First-principles data

With r2SCAN+rVV10, we obtain for SiMe3(OMe) adsorbed on α-quartz SiO2(0001) with 9.7 geminal silanols per nm² (undissociated, 0.70 molecules/nm²) a surface distortion energy of 0.24 eV, an energy cost of distorting the adsorbate from its free geometry to its adsorbed geometry of 0.03 eV, an adsorbate-surface interaction energy relative to the deformed fragments of -0.94 eV and an E_ads,nl (nonlocal dispersion part of the adsorption energy) of -0.31 eV.

Calculations on perovskite-phase SrTiO3 with 1 tungsten substituted for titanium and 1 strontium vacancy for every 8 formula units (lowest arrangement found, stress-free, space group R3) with HSE06 on r2SCAN+rVV10 geometries (remark: not checked against measurements) yield a calculated E_gap of 3.10 eV.

With LDA on r2SCAN+rVV10 geometries, we obtain for a missing O atom at the (100) 180° domain wall of ferroelectric orthorhombic Hf0.5Zr0.5O2 (space group Pca2₁) (wall retaining the tetragonal pattern and polar-layer alignment, layer-by-layer cation order along [001], q = 0, defect at reduced coordinates (0.25, 0.25, 0.25) of the nonpolar parent structure, 4-fold oxygen site, 51 Å² of wall per defect) (remark: not checked against measurements; the fixed cell favours places midway through a step) a defect–domain-wall binding energy (positive = attractive) of 0.009 eV.

Calculations on the gas-phase reaction SeH(OH) → Se + H2O with r2SCAN-D4//PBE0-D3(BJ) (remark: not checked against measurements) yield a reaction enthalpy ΔHr at T = 298 K of 87.9 kJ/mol.

Calculations on one Mn atom on free-standing graphene with a single C vacancy, at 4% biaxial tension with r2SCAN+rVV10 (remark: this method missed its lab check) yield an Eb at the lowest-energy site, relative to the free atom (positive = bound) of 6.65 eV, a relative energy of the permeation transition state (reference: isolated atom) of -5.26 eV, a formation energy at the most stable site, referenced to bulk Mn of -3.20 eV, a relative energy of the pass-through transition state (zero: Mn atom in its bulk) of -1.81 eV, an energy at the most stable site relative to an adatom on the pristine sheet of -5.91 eV and an energy at the top of the pass-through path measured from the adatom state on the pristine monolayer of -4.52 eV.

With LAK on r2SCAN geometries, we obtain for an O atom (neighbours Zn at 1.96 Å (which has 4 O), Zn at 2.13 Å (4 O), In at 2.17 Å (5 O), In at 2.30 Å (4 O); 2.91 Å from the defect) at an O vacancy holding one H (charge 0; as H on metal; the missing O was bonded to 2 In and 2 Zn; nearest metals In at 1.8 Å, In at 2.0 Å, In at 2.5 Å, Zn at 2.5 Å and Zn at 2.8 Å) in amorphous InGaZnO_x (In/Ga/Zn molar ratio 5/1/6) (remark: a learned potential made the glass; it may ionize in a larger cell; this form is never the stable one in HSE06) a s contribution to the local spin moment in the PAW sphere of 0.007 electrons and a p-projected spin density integrated over the atomic PAW sphere of 0.051 electrons.

Calculations on loss of a C atom from CH2C* to the W(110) surface, leaving CH2* + C* with harmonic transition-state theory on rev-vdW-DF2 (remark: this method missed its lab check on barriers) yield a base-10 logarithm of the forward reaction rate constant in s⁻¹ at 200 °C of 1.0, a base-10 logarithm of the forward reaction rate constant in s⁻¹ at 300 °C of 3.2, a base-10 logarithm of the forward reaction rate constant in s⁻¹ at 400 °C of 4.7 and a lg(k_rev/s⁻¹) at 300 °C, site-normalised, unit coverages of -0.3.

Calculations on Ge2H6 adsorbed on bare Ge(100), with buckled dimers (p(2×2)) (1.28 nm² cell) with HSE06-D3(BJ)//r2SCAN+rVV10 (remark: not checked against measurements) yield a non-dissociative adsorption energy (negative if bound) of -0.80 eV.

With PBEsol + defect scattering theory, we obtain for the point defect Mn_Mo in Mo (Im-3m, #229) (remark: it's magnetic in only some functionals) a dilute-limit defect resistivity per at.% of 3.37 μΩ cm per at.%.

Calculations on CH3C(CH)NH(ads) on NiAl(110) with Al/Ni termination with rev-vdW-DF2 yield an adsorbate net charge from Bader charge analysis of -1.18 e, a ΔΦ upon adsorption (1 adsorbate per 0.94 nm²) of -0.87 eV and a maximum harmonic vibrational wavenumber of the adsorbate of 3434 cm-1.

With RPBE, we obtain for complex of one Si atom on an Os site and one Os vacancy in OsSi (Pm-3m, #221) (remark: the same calculation in r2SCAN missed its lab check on diffusion in compounds; its lowest form is 2 × Os vacancy plus Si interstitial) an effective defect formation energy in the stoichiometric compound at 300 °C of 3.32 eV.

Calculations on (Gd, Ce)-codoped HfO2 in the antipolar Pbca structure (12.5% and 6.25% cation substitution, respectively, with compensating vacancies at 3.12% of O sites) (zero external stress, random alloy modelled by one Hf26Gd4Ce2O62 SQS) with HSE06 on r2SCAN+rVV10 geometries (remark: not checked against measurements; the polar phase is strongly distorted; 4f levels left out) yield a highest occupied level relative to that of the polar Pca2_1 phase, aligned at the anions of -0.04 eV and an E_CBM − E_CBM(polar Pca21 phase), aligned at the anions of 0.02 eV.

Calculations on ZrO2 + 3.12 at.% Si (cation basis), orthorhombic Pbca, antipolar (zero external stress, random alloy modelled by one Zr31SiO64 SQS) with r2SCAN+rVV10 (remark: not checked against measurements) yield an energy referenced to the polar Pca21 structure of -0.7 meV per formula unit.

Calculations on CH2C(C)OH adsorbed on Ir(211) with optB88-vdW//rev-vdW-DF2 (remark: the same calculation in rev-vdW-DF2 missed its lab check) yield an energy of formation from CH4(g), H2O(g) and H2(g) of 2.65 eV.

With ωB97X-D3(BJ), we obtain for the transition state of the gas-phase reaction Si(CH3)3(NHSi(CH3)3) + HOSiH2OSiH2OH → Si(CH3)3(OSiH2OSiH2OH) + Si(CH3)3(NH2) (singlet path; path: proton relay through the neighboring OH; second reactant: a molecular model of a pair of neighbouring silanols; surface modeled: silica) a bond-forming Si···O distance of 2.65 angstrom, a Mayer bond index for the forming Si-O bond of 0.10, a bond-forming H···N distance of 1.04 angstrom, a Mayer bond index for the forming H-N bond of 0.83, a bond-forming H···O distance of 1.07 angstrom and a Mayer bond index for the forming H-O bond of 0.69.

Calculations on the gas-phase electron-impact dissociative ionization Rh(OH)2 + e⁻ → OH⁺ + Rh(OH) + 2e⁻ with PBE0-D3(BJ)//ωB97X-D3(BJ) (remark: not checked against measurements) yield a thermodynamic threshold energy at 0 K of 16.26 eV.